C8H16N2O8S2 (P-1), at 4.5 GPa; rVV10; calculated bandgap 2.81 eV